DFT results

Rb₄Bi₂Si₂O₇(CO₃)₂ (C2)
functional: HSE06 hybrid DFT
theoretical minimum direct band gap: 5.38 eV

B3AsP2 (P3m1)
functional: HSE06 hybrid DFT
theoretical minimum direct band gap: 3.25 eV
theoretical band gap with SOC: 1.47 eV

CuNbF₈ (P2₁)
functional: HSE06 hybrid DFT
theoretical minimum direct band gap: 3.88 eV
theoretical band gap with SOC: 3.86 eV

SrCaPrSbO₆ (P1̄)
functional: HSE06 hybrid DFT
remark: 4f levels left out
theoretical minimum direct band gap: 5.64 eV

HgZnTe₂ (I4̄2d)
functional: HSE06 hybrid DFT
theoretical minimum direct band gap: 1.05 eV
theoretical band gap with SOC: 0.75 eV

Y₃AlO₆ (Cmc2₁)
functional: HSE06 hybrid DFT
theoretical minimum direct band gap: 6.24 eV
D_calc: 4.98 g/cc
formation energy with respect to competing phases: 18 meV/atom

ThRu2P2 (Pnma)
functional: HSE06 hybrid DFT
theoretical minimum direct band gap: 0.67 eV
theoretical band gap with SOC: 0.55 eV

Bi₂Mg₃O₆(OH)₄ (Cm)
functional: HSE06 hybrid DFT
theoretical minimum direct band gap: 2.81 eV